Simulation summary

Compound  System  Theory  Remark  Result
a-Hf28Y3.9Mg3.2O65  -  r2SCAN+rVV10  a learned potential made the glass  dielectric constant (electronic part) 4.16; relative permittivity εr (static) 18.8
amorphous Ga68In25Zn7 oxide  -  r2SCAN+rVV10  a learned potential made the glass; this method failed its lab check; its conductivities tend to be low  Allen–Feldman thermal conductivity κAF at 300 K 0.799 W/m-K; Dth at 300 K 0.318 mm²/s
a-Hf27.2Y3.7Ti3.1O66  -  r2SCAN+rVV10  a learned potential made the glass  average Hf Born effective charge Z* 4.97 e; average O Born effective charge Z* -2.49 e; average Ti Born effective charge Z* 4.73 e; average Y Born effective charge Z* 3.96 e
a-Zr19.3Ti7.9Al7.3O65.5  -  r2SCAN+rVV10  a learned potential made the glass  dielectric constant (electronic part) 4.50; relative permittivity εr (static) 23.5
amorphous SiO2  Rh on Si's site, mean over sites  HSE06  this method failed its lab check; a learned potential made the glass; HSE06 spreads holes too much in silica  Hubbard correlation energy U_eff of the center with charge 0 2.08 eV; Hubbard correlation energy U_eff of the center with charge -1 2.36 eV
amorphous arsenic-antimony-tellurium-selenium (8 at.% As, 18 at.% Sb, 47 at.% Te and 27 at.% Se)  -  r2SCAN+rVV10  a learned potential made the glass  mass per unit volume 5.45 g cm⁻³
a-Ca16.6Al15.8Si9.1O58.5  -  r2SCAN+rVV10  a learned potential made the glass  average Al Born effective charge Z* 2.58 e; average Ca Born effective charge Z* 2.34 e; average O Born effective charge Z* -1.82 e; average Si Born effective charge Z* 2.99 e
cobalt-nickel-boron metallic glass (38 at.% Co, 32 at.% Ni and 30 at.% B)  -  r2SCAN  a learned potential made the glass  constant-volume specific heat (harmonic approximation, 100 K) 0.224 J/(g K); constant-volume specific heat (harmonic approximation, 150 K) 0.326 J/(g K); constant-volume specific heat (harmonic approximation, 200 K) 0.392 J/(g K); constant-volume specific heat (harmonic approximation, 250 K) 0.436 J/(g K); constant-volume specific heat (harmonic approximation, 300 K) 0.466 J/(g K); constant-volume specific heat (harmonic approximation, 400 K) 0.502 J/(g K)
a-Si19.1Al11B3.7Ba2.9O63.2  -  r2SCAN+rVV10  a learned potential made the glass  constant-volume specific heat (harmonic approximation, 500 K) 0.863 J/(g K); constant-volume specific heat (harmonic approximation, 600 K) 0.917 J/(g K)
a-Ta24.6Si4.7O70.8  -  r2SCAN  a learned potential made the glass  DC dielectric constant 12.910
amorphous Al47Si35Ba18 oxide  -  r2SCAN+rVV10  a learned potential made the glass  Cahill-Pohl lower limit to the thermal conductivity at 300 K 0.94 W/m-K; high-temperature limit of the Cahill-Pohl minimum thermal conductivity 1.1 W/m-K; longitudinal speed of sound 5.34 km s⁻¹; shear wave velocity 2.98 km s⁻¹
a-Hf24.8Y15.2O35.4N24.6  -  r2SCAN+rVV10  a learned potential made the glass  average Hf Born effective charge Z* 4.57 e; average N Born effective charge Z* -3.19 e; average O Born effective charge Z* -2.61 e; average Y Born effective charge Z* 3.80 e